Simulation summary

TaSc2Ba3O9(0001) slab in P-3m1, a half layer of Sc termination above Ba | r2SCAN meta-GGA | work function: 3.52 eV